Computed values

Task: estimate the rVV10 result for AuTlBr4 (C2/m) (-2.25% biaxial strain in the (010) plane).
Answer: atomic volume 32 Å3/atom